Simulation summary

1. orthorhombic LuIrSi (space group Pnma): DFT (r2SCAN) Lu 5d PDOS per atom integrated over occupied states 2.3, centroid of the occupied Lu 5d PDOS (EF = 0) -3.19 eV, Lu 4f PDOS per atom integrated over occupied states 14, centroid of the occupied Lu 4f PDOS (EF = 0) -4.54 eV, Ir 5d PDOS per atom integrated over occupied states 8.0, centroid of the occupied Ir 5d PDOS (EF = 0) -3.35 eV
2. MnSn2O6 (space group P42/mnm): r²SCAN+U O 2p PDOS per atom integrated over occupied states 5.0, occupied O 2p band center relative to the valence band maximum -2.82 eV